First-principles data

formula & symmetry & functional & remark & ΔEf [eV per atom] \\
\hline
B2 VMn & - & PBE & - & -0.30 \\
Cu₃AlIn₂O₆ & C2/m, no. 12 & revPBE+D3 & doubtful: it includes the strain energy of another functional's geometry & -1.35 \\
Ge₂Si & I4₁/amd, no. 141 & r2SCAN & - & 0.02 \\
antiperovskite La₃InN & Pm-3m, no. 221 & MACE-MPA-0 (machine-learned potential) & - & -0.90 \\
TiMo₂ & I4/mmm, no. 139 & PBEsol & - & -0.17 \\
Al₄PAs₃ & I-42m, no. 121 & PBEsol & - & -0.47 \\
HfNiGe & F-43m, no. 216 & PBE & - & -0.75 \\
W₂CoNi & Pmmm, no. 47 & r2SCAN & - & 0.14 \\
CaGaSiH & P3m1 & PBEsol & - & -0.43 \\
Li₂CuSb & P6₃/mmc, no. 194 & rSCAN & doubtful: it includes the strain energy of another functional's geometry & -0.48 \\
TiTaAl₂ & I4/mmm, no. 139 & PET-OMat-S (machine-learned potential) & - & -0.33 \\
LiAlSi & F-43m & SevenNet-l3i5 (machine-learned potential) & - & -0.22 \\
Hf₂ZrC₃ & P-3m1, no. 164 & PET-OMAD-S (machine-learned potential) & - & -0.98 \\
TiCuAl & I4mm, no. 107 & LDA & - & -0.31 \\
NbCuRhAl & P4mm, no. 99 & r2SCAN+SOC & doubtful: it includes the strain energy of another functional's geometry & -0.48 \\
AuPd₂In & P-3m1, no. 164 & LDA & - & -0.22 \\
HfTaNbN₃ & I4mm, no. 107 & r2SCAN & - & -1.36 \\
AgCuS & Cmcm & PBEsol & - & -0.11 \\
HfGeN₂ & P-6m2, no. 187 & r2SCAN & - & -0.37 \\
TaW₃ & Cmmm, no. 65 & LAK & - & -0.04 \\
TaRhAl₂ & P4/mmm, no. 123 & LDA & - & -0.47 \\
In₅Sn & R32, no. 155 & PBEsol & - & 0.01 \\
TaMoN & P4/nmm, no. 129 & LDA & - & -1.06 \\
Mg₂Cd & Fm-3m, no. 225 & r2SCAN & - & 0.05 \\
Ta₂MoCN₂ & Amm2, no. 38 & LDA & doubtful: it includes the strain energy of another functional's geometry & -1.06 \\
cristobalite-like boron orthophosphate & - & BLYP & - & -2.24 \\
SnGeSSe & R3m & rSCAN & - & -0.29 \\
half-Heusler ZrCoSb & F-43m & LDA & - & -0.87 \\
RbLiS & P4/nmm, no. 129 & r2SCAN & doubtful: it includes the strain energy of another functional's geometry & -1.40 \\
ScAlN₂ & P3m1, no. 156 & rev-vdW-DF2 & - & -1.63 \\
CaGaGeH & P3m1 & LDA & - & -0.53 \\
NbVIr₆ & Fm-3m, no. 225 & PBEsol & - & -0.55 \\